Calculated properties

Ba3CaIr2O9 in P-3m1, no. 164 / HSE06 / spin polarization P close to the Fermi level: -99.98 % / highest spin moment of any atom: 0.994 μB
(110)-oriented FePd3Cu surface in Cmcm, no. 63, film thickness 7.6 Å / r2SCAN (remark: doubtful) / spin polarization P close to the Fermi level: -38.21 %
HfTiMn4 in F-43m, no. 216, neutral Mn-on-Hf antisite, supercell size: 24 atoms / r2SCAN (remark: doubtful) / spin polarization P close to the Fermi level: 39.79 %
(10-10)-oriented FePt5 surface in P-62m, no. 189, film thickness 4.1 Å / HSE06 (remark: doubtful) / spin polarization P close to the Fermi level: -34.27 %
MgCe2Si2 in P4/mbm, no. 127 / PBEsol (remark: doubtful: the average over energy may be far from the value at the Fermi level itself, and can even change the other way) / spin polarization P close to the Fermi level: 44.72 %
VSn2TaSe8 in P2/m, no. 10, Te incorporated on the Se sublattice (next to 1 Sn and 2 Ta), 1-in-16 replacement / rVV10 (remark: doubtful: the cells may differ in a second way, such as a distortion that only some of them made, so their differences needn't come from the stated change) / spin polarization P close to the Fermi level: 16.82 % / net spin magnetic moment per cell: 1.034 μB / highest spin moment of any atom: 0.711 μB
CuO in P42/mmc, Mn substituting for Cu, 1 in 16 / r2SCAN+rVV10 / spin polarization P close to the Fermi level: 11.75 % / net spin magnetic moment per cell: 3.106 μB / highest spin moment of any atom: 3.236 μB
Ti6Ag3Au5 in Amm2 / r2SCAN (remark: doubtful: the cells may be in different spin or electronic states, so their differences needn't come from the stated change) / spin polarization P close to the Fermi level: 13.42 % / highest spin moment of any atom: 0.726 μB / formation energy referenced to the I4/mmm phases of Ti3Au4 and Ti3Ag4: -11.53 meV per atom
MnGaGe in I4/mmm, (100) surface, 7.8 Å film / PBEsol (remark: doubtful) / spin polarization P close to the Fermi level: -2.84 %
Tl2VF6 in Fm-3m, no. 225 / r2SCAN / spin polarization P close to the Fermi level: 100 % / highest spin moment of any atom: 0.884 μB
Sr3Fe2CoO9 in P-3m1, no. 164, Ta incorporated on the Sr sublattice (site 1 of 2), 1-in-9 replacement / r2SCAN / spin polarization P close to the Fermi level: -20.04 % / net spin magnetic moment per cell: 24.64 μB / highest spin moment of any atom: 3.168 μB
Rh2NiSn in Fm-3m, Co substituting for Rh, 1 in 16 / PBEsol (remark: doubtful: the average over energy may be far from the value at the Fermi level itself, and can even change the other way) / spin polarization P close to the Fermi level: -45.14 %
CoNi2Cu5 in R3m, (11-20) surface, 3.7 Å film / r2SCAN+rVV10 / spin polarization P close to the Fermi level: -46.77 % / highest spin moment of any atom: 2.099 μB
Co3Si in P6_3/mmc, no. 194, Li incorporated on the Si sublattice, 25% Li-doped / HSE06 / spin polarization P close to the Fermi level: -13.01 % / highest spin moment of any atom: 2.069 μB
(010)-oriented Zr3TiVN5 surface in Imm2, no. 44, film thickness 8.9 Å / LDA (remark: not the ground state; doubtful) / spin polarization P close to the Fermi level: 22.27 %
Ni5GeS2 in I4/mmm, no. 139, Br incorporated on the S sublattice, 1-in-8 replacement / r2SCAN+rVV10 / spin polarization P close to the Fermi level: -1.92 % / highest spin moment of any atom: 0.408 μB
(110)-oriented RhPd4Ni4 surface in I4/mmm, no. 139, film thickness 11.2 Å / WC (remark: doubtful) / spin polarization P close to the Fermi level: -63.16 %
(111)-oriented Y2FeGa6 surface in Fm-3m, no. 225, film thickness 4.9 Å / HSE06 (remark: doubtful) / spin polarization P close to the Fermi level: 45.13 %
D019 Ni3In, Au incorporated on the Ni sublattice, 1-in-18 replacement / r2SCAN+rVV10 (remark: doubtful) / spin polarization P close to the Fermi level: -38.34 % / net spin magnetic moment per cell: 3.961 μB
Fr2CuF6 in Fm-3m, no. 225, neutral interstitial H atom, supercell size: 36 atoms / r2SCAN+rVV10 / spin polarization P close to the Fermi level: 70.09 % / net spin magnetic moment per cell: 3.487 μB / highest spin moment of any atom: 0.693 μB
(100)-oriented VPd5 surface in Cmmm, no. 65, film thickness 5.8 Å / PBEsol (remark: doubtful) / spin polarization P close to the Fermi level: 48.14 %
(100)-oriented BaMn2Bi2 surface in I4/mmm, no. 139, film thickness 6.8 Å / HSE12 (remark: not the ground state; doubtful) / spin polarization P close to the Fermi level: 66.13 %
Mg2VO4 in Fd-3m, no. 227, Cr incorporated on the Mg sublattice, 1-in-16 replacement / r2SCAN+rVV10 / spin polarization P close to the Fermi level: 100 % / net spin magnetic moment per cell: 12 μB / highest spin moment of any atom: 2.663 μB
TaNb5Co7 in R3m, no. 160, Sn incorporated on the Nb sublattice (site 5 of 5), 20% Sn-doped / TASK / spin polarization P close to the Fermi level: -35.97 % / highest spin moment of any atom: 1.879 μB
Co2Cu2Ag3Al in P4mm, no. 99 / LDA (remark: doubtful) / spin polarization P close to the Fermi level: -37.17 %
B2 CoFe / PBEsol / spin polarization P close to the Fermi level: -66.18 % / highest spin moment of any atom: 2.692 μB; vs experimental value: ordered moment = 2.9 μB (for Fe)
TaMn2Si in Fm-3m, no. 225, Ge incorporated on the Si sublattice, 1-in-8 replacement / HSE12 / spin polarization P close to the Fermi level: -100 % / net spin magnetic moment per cell: 8 μB
MgSn2 in R32, no. 155, Mn incorporated on the Mg sublattice, 1-in-8 replacement / HSE06 / spin polarization P close to the Fermi level: 1.25 % / net spin magnetic moment per cell: 3.995 μB / highest spin moment of any atom: 4.390 μB
(10-10)-oriented RhPt2Zn surface in R-3m, no. 166, film thickness 7.9 Å / r2SCAN+D3(BJ) (remark: doubtful) / spin polarization P close to the Fermi level: -8.58 %
MnCu2In in Fm-3m, (110) surface, 8.6 Å film / PBEsol (remark: doubtful) / spin polarization P close to the Fermi level: -20.22 %
LaCeCuO4 in Cmcm, no. 63 / r2SCAN / spin polarization P close to the Fermi level: 78.59 % / highest spin moment of any atom: 0.527 μB
CmPd3 in Pm-3m, no. 221, neutral Cm monovacancy, supercell size: 32 atoms / PBEsol / spin polarization P close to the Fermi level: 1.27 % / net spin magnetic moment per cell: 7.064 μB / highest spin moment of any atom: 6.612 μB